Simulation summary

Compound	Symmetry	System	Method	Remark	Result
TiTaC	R3m	-	PBE	-	volume 13.6 Å³/atom
Cd2Bi2O7	C2/m	-	r2SCAN	-	formation energy -0.92 eV/atom
Zr₂TiGeO₈	Cm	-1.2% biaxial strain parallel to (010)	GLLB-SC	-	calculated band gap 5.45 eV
HfZrMoNb2N5	Imm2	-	PBE	-	volume 11.2 Å³/atom
SnCSi₂O₈	C2	-	MACE-MPA-0 (machine-learned potential)	-	shear modulus (Hill average) 30.27 GPa; Young's modulus (Hill average) 69.59 GPa
TaNb₆N₇	P6̄m2	-	MACE-MPA-0 (machine-learned potential)	-	volume 10.9 Å³/atom
Be3CdO4	Pm	-1.5% biaxial strain in the (001) plane	PBEsol	-	longest distance from Cd to its first shell of neighbours 2.207 Å; strain normal to the (001) plane 1.287 %
LuLa₄Sc₃Si₄	C2/m	-	PBEsol	-	formation energy -0.62 eV/atom
Cu3In2GaO6	P-3m1	-	PBEsol+U	without LO-TO splitting	highest zone-center phonon 719 cm-1
B2 SiRu	-	-	AM05	-	density of states within about 0.2 eV of the Fermi level 0.114 states/eV per atom
β-Si₃N₄	-	initial structure: P63	PBEsol	-	energy relative to the I-43d structure -84.06 meV/atom
AgCu₂Al₂	R3m	-	EAM (force field)	without LO-TO splitting	highest zone-center phonon 275 cm-1